O vacancy next to 2 N incorporated in place of 2 O near the interface of an amorphous SiO₂ film on amorphous InGaZnO₄ in model 2, 2.3 Å deep in a-InGaZnO₄, measured from interface 1 by HSE06 hybrid DFT (remark: one site in one model; a metastable level; the defect moves or rebonds away from this site; includes a wider rearrangement of the stack; this method missed its lab check) → (+1/0) charge transition level above the VBM of amorphous InGaZnO₄ 1.16 eV